- B7P4AsSb2 in Cm, neutral B vacancy (site 7 of 7), 42-atom supercell, referenced to the pure elements: BLYP (remark: doubtful: it includes the strain energy of another functional's geometry) formation energy 1.5 eV
- titanium aluminum chloride (TiAl2Cl8) in C2/c, neutral Al vacancy, 44-atom supercell, referenced to the pure elements: r2SCAN+D3(BJ) formation energy 1.6 eV
- ZrNbCAs in P-3m1, neutral As-on-C antisite (next to 6 Zr), 32-atom cell, from the pure elements: DFT-HSE06 (remark: doubtful: it includes the strain energy of another functional's geometry) formation energy 1.4 eV
- Nb2In intermetallic in I4/mmm, neutral In vacancy, 27-atom cell, Nb-rich growth conditions: r2SCAN+SOC formation energy 3.2 eV
- hafnium gold nitride (Hf3AuN) in Pm-3m, neutral Au vacancy, 40-atom supercell, referenced to the pure elements: DFT (LDA) (remark: doubtful: it includes the strain energy of another functional's geometry) formation energy 5.0 eV
- Pt5AlSn in P4/mmm, neutral Pt-on-Sn antisite, 28-atom cell, from the pure elements: DFT-HSE06 (remark: doubtful: it includes the strain energy of another functional's geometry) formation energy 2.4 eV
- Cd2Hg2SSe3 in Pm, neutral Cd vacancy (next to 1 S and 3 Se), 32-atom cell, from the pure elements: DFT-r2SCAN formation energy 3.5 eV
- Ga3InAsSb3 in Pmm2, neutral Sb vacancy (site 2 of 3), 32-atom supercell, referenced to the pure elements: SOGGA11 (remark: doubtful: it includes the strain energy of another functional's geometry) formation energy 1.3 eV